Computed values

SrMg2S3 (P-3m1), at 600 K; r²SCAN; lattice thermal conductivity 1.9 W/(m K); isotopically pure lattice thermal conductivity 1.9 W/(m K); lattice thermal conductivity in 100 nm grains 1.6 W/(m K); lattice thermal diffusivity 0.97 mm²/s; isochoric heat capacity 1.96 MJ/(m³ K); heat capacity weighted anharmonic linewidth percent of frequency 6.3
CuFeV4O12 (C2); r2SCAN+U; theoretical non-polar reference's band gap 0.63 eV